Computed values

compound  symmetry  system  theory  remark  result
CeSc₂S₄  Cmcm, No. 63  (023) face  DFT (r2SCAN)  -  surface energy σ 0.74 J m-2
Hf₈C₃N₂  C2/m, No. 12  -  isotropic Eliashberg theory in r²SCAN  -  superconducting transition temperature from isotropic Eliashberg theory 0.1 K
Ca3CdO4  Cmmm  -  hybrid DFT (HSE06)  -  theoretical minimum direct band gap 4.55 eV
Rb₂Cu₂SnTe₄  C2/c, No. 15  -  DFT (r2SCAN)  -  B_0 21 GPa
BaLaGaO₄  P2₁2₁2₁, No. 19  -  DD-r²SCANH with spin-orbit coupling  -  difference between the lowest direct and fundamental band gaps (E_dir − E_g) in DD-r2SCANH 0.01 eV
LaCrTeO₆  P3̄1c, No. 163  -  hybrid DFT (HSE06)  without scattering by spins  κ_lat (a axis, 300 K, HSE06 BTE) 9.24 W/m-K; bb component of the lattice thermal conductivity tensor at 300 K (BTE with HSE06 force constants) 9.24 W/m-K; lattice part of the thermal conductivity parallel to c at 300 K (Boltzmann transport theory, HSE06 hybrid DFT) 6.51 W/m-K; κ_L,avg (300 K, isotopically pure, BTE, HSE06) 8.40 W/m-K; lattice thermal conductivity along the most conductive direction at 300 K from the Boltzmann transport equation with HSE06 9.24 W/m-K
C4A3  I4̄3m, No. 217  -  r²SCAN+rVV10  -  shear modulus of elasticity 34 GPa; E 93 GPa
ZnIn2SnP4  I-42m  -  r²SCAN+rVV10  -  lattice contribution to the thermal conductivity along a at 300 K (Boltzmann transport, r2SCAN functional) 39.71 W/m-K; b-axis κ_l at T = 300 K obtained by solving the BTE with the r²SCAN functional 39.71 W/m-K; c-axis phonon thermal conductivity κ_ph at T = 300 K (Boltzmann transport equation, r²SCAN meta-GGA) 39.73 W/m-K; r2SCAN BTE mean free path Λ_50 at 50% thermal conductivity accumulation at 300 K 456.1 nm; mean κ_lat at 300 K with no phonon–isotope scattering (r2SCAN phonon BTE) 42.28 W/m-K; 4-phonon to total scattering rate ratio for heat-carrying modes (phonon BTE, r2SCAN, 300 K) 21.3 %
Cd2SnGeP4  I-4  temperature: 300, mass of: Cd, mass: 24.3  Boltzmann equation in r²SCAN, with Cd's mass set to 24.3  -  off-diagonal share of the phonon thermal conductivity at 300 K from r2SCAN Boltzmann transport with one atomic species assigned a different mass 0.68 %; four-phonon contribution to the total scattering rate of heat-carrying phonons at 300 K with one element's mass modified (BTE, r2SCAN) 8.5 %; phonon MFP at 50% κ_L accumulation at 300 K from the r2SCAN BTE with the atomic mass of one element modified 259.0 nm; r2SCAN phonon thermal conductivity in the a direction at 300 K from Boltzmann transport theory with one element's mass artificially altered 18.44 W/m-K; r2SCAN lattice thermal conductivity κ_lat in the b direction at 300 K from the Boltzmann transport equation with one element's mass altered 18.44 W/m-K; lattice thermal conductivity along the c axis at 300 K (BTE, r2SCAN, one element's mass modified) 18.66 W/m-K
Zr2InN  P63/mmc  -  DFT (r2SCAN)  -  RMS Fermi velocity v_F,rms 4.77 10⁵ m/s; a-axis plasma frequency 3.80 eV; b-axis plasma energy ħω_p 3.80 eV; c-axis plasma energy ħω_p 3.50 eV
ScAg₅  P6̄2m, No. 189  -  r²SCAN with the coupling to phonons  -  γ (r2SCAN, with SOC correction if any) 13.64 mJ/(mol K²)
La₂B₃C₂  Cmmm, No. 65  (111) face  DFT (r2SCAN)  -  surface energy σ 0.97 J m-2